Calculated properties

According to PET-OMAD-S (machine-learned potential), CsMg₂RbSb₂ in No. 99 has an elastic constant C44 of 8.26 GPa, a Poisson's ratio (Hill average) of 0.251, a longitudinal speed of sound in a polycrystal of 2.920 km/s, a transverse speed of sound in a polycrystal of 1.684 km/s and an elastic Debye temperature of 171.4 K.

According to revTPSS, Cr₄NbV in No. 216 (superlattice with 1/1 periodicity) has an energy of formation of 0.04 eV/atom.